Simulation summary

compound & case & theory & remark & E$_{seg}$ relative to the most stable site in bulk Mo (negative if bound) [eV] \\
\hline
interstitial oxygen in the asymmetric Σ75 52.2° grain boundary (3 $\bar{4}$ 0)/(2 $\bar{1}$1 10) of body-centred cubic molybdenum & site ranked 58 of 142 from the most stable by a learned potential, 0.67 solute atoms per nm² & RPBE & not checked against measurements; it moved off that site as it relaxed & -2.12 \\